Computed values

With r2SCAN+rVV10, we obtain for PbYMn2Te8 [Pmma] (wavelength: 633, thickness: 10) a redness minus yellowness (a* − b*) of 17.
With r2SCAN meta-GGA, we obtain for Ti8C3N5 [R-3m] a redness minus yellowness (a* − b*) of 10.
Calculations on D022 HfAl3 [I4/mmm] with r2SCAN meta-GGA yield a redness minus yellowness (a* − b*) of 1.0.
With r2SCAN meta-GGA, we obtain for LaNi2Si2 [I4/mmm] a redness minus yellowness (a* − b*) of 1.0.
Calculations on Cu9Zn7Ga2 [P-31m] with r2SCAN meta-GGA yield a redness minus yellowness (a* − b*) of 5.0.